Computed values

monoclinic MoWPt4NiSi5 in Pm, monoclinic by DFT (PBEsol) => density of states within about 0.4 eV of the Fermi level 0.438 states/eV per atom, energy of mixing from Mo2Pt4NiSi5 and W2Pt4NiSi5 in the Pm structure -4.260 meV/atom
trigonal intermetallic W2Mo in P-3m1, trigonal, neutral antisite Mo on the W sublattice, cell size N_atoms = 27 by r²SCAN+SOC => density of states within about 0.4 eV of the Fermi level 0.462 states/eV per atom
hexagonal intermetallic LiRh in P-6m2, hexagonal, neutral Li monovacancy, cell size N_atoms = 36 by DFT (PBEsol) (remark: doubtful) => density of states within about 0.4 eV of the Fermi level 0.712 states/eV per atom
rhombohedral ZrNb3C4 (zirconium niobium carbide) in R-3m, rhombohedral by DFT (PBE) => density of states within about 0.4 eV of the Fermi level 0.335 states/eV per atom
monoclinic Pt3S2Se4 in C2/m, monoclinic, neutral Se monovacancy (site 1 of 2), cell size N_atoms = 27 by DFT-LDA (remark: doubtful) => density of states within about 0.4 eV of the Fermi level 0.279 states/eV per atom
Li2AuGa in F-43m by DFT (PBEsol) => density of states within about 0.4 eV of the Fermi level 0.302 states/eV per atom
tetragonal MgCu2ZrC2 (magnesium copper zirconium carbide) in P4/mmm, tetragonal, N substituting for C, with 25% nitrogen by MS2 => density of states within about 0.4 eV of the Fermi level 0.406 states/eV per atom
V2AlC MAX phase in P63/mmc, Sn substituting for Al, 1 in 8 by PW91 => density of states within about 0.4 eV of the Fermi level 0.580 states/eV per atom